Calculated properties

Task: estimate the r2SCAN result for orthorhombic Ca2Mg2Cu in Cmc21.
Answer: small-sphere absorption in water over the 400–700 nm range 33 μm²/μm³ and small-sphere absorption in water over the 700–1350 nm range 3.2 μm²/μm³

Q: What does r2SCAN give for monoclinic ordered Sc2SbTe0.5Se0.5 in P2/m?
A: The small-sphere absorption in water over the 400–700 nm range is 14 μm²/μm³ and the small-sphere absorption in water over the 700–1350 nm range is 11 μm²/μm³.

Q: What does r2SCAN give for Rh2AuSn4 in R-3m?
A: The small-sphere absorption in water over the 400–700 nm range is 15 μm²/μm³ and the small-sphere absorption in water over the 700–1350 nm range is 6.4 μm²/μm³.

Q: What does r2SCAN give for orthorhombic Hf4CuSi3 in Pmm2?
A: The small-sphere absorption in water over the 400–700 nm range is 13 μm²/μm³ and the small-sphere absorption in water over the 700–1350 nm range is 5.6 μm²/μm³.

Task: estimate the r2SCAN result for hexagonal ScTaN2 in P63/mmc.
Answer: small-sphere absorption in water over the 400–700 nm range 10 μm²/μm³ and small-sphere absorption in water over the 700–1350 nm range 1.7 μm²/μm³

Task: estimate the r2SCAN result for ZrTiAs in I4/mmm.
Answer: small-sphere absorption in water over the 400–700 nm range 16 μm²/μm³ and small-sphere absorption in water over the 700–1350 nm range 5.3 μm²/μm³

Task: estimate the r2SCAN result for BaSn3 in P63/mmc.
Answer: small-sphere absorption in water over the 400–700 nm range 11 μm²/μm³ and small-sphere absorption in water over the 700–1350 nm range 3.5 μm²/μm³

Task: estimate the r2SCAN result for triclinic RhInGa3 in P1.
Answer: small-sphere absorption in water over the 400–700 nm range 14 μm²/μm³ and small-sphere absorption in water over the 700–1350 nm range 3.8 μm²/μm³